Calculated properties

At the DFT-PBEsol level, the (001) surface of Zr8Au [I4/mmm] (8.4 Å film) shows a DOS near E_F (about ±0.2 eV) of 1.098 states/eV per atom.